1. reaction Rh(EtCp)(cod)* + H* → Rh(cod)* + EtCpH* on Rh(111), EtCpH: 1-ethylcyclopentadiene, cod: 1,5-cyclooctadiene: rev-vdW-DF2 (remark: this method missed its lab check; only an estimate, as no saddle converged; further bonds break past the saddle) barrier height from the separately adsorbed reactants 0.90 eV
2. cyclo[CH(O)CH2CH2CHCHCH]* + O* → cyclo[CH(O)CH2CHCHCHCH]* + OH* on Ru(10-15): r2SCAN+rVV10//rev-vdW-DF2 (remark: the same calculation in rev-vdW-DF2 missed its lab check) barrier height from the separately adsorbed reactants 1.51 eV
3. the reaction Mo(OH)* + H* → Mo* + H2O* on Mo/Si-terminated tetragonal MoSi2(110): RPBE//rev-vdW-DF2 (remark: the saddle is only one stage's, and another may be higher; DFT didn't follow the whole path) barrier height from the separately adsorbed reactants 1.57 eV
4. reaction MoO2(acac)2* + O* → MoO2(CH3C(O)CHC(CH2)O)(acac)* + OH* on Mo(111), acac: acetylacetonate: RPBE//rev-vdW-DF2 barrier height from the separately adsorbed reactants 0.65 eV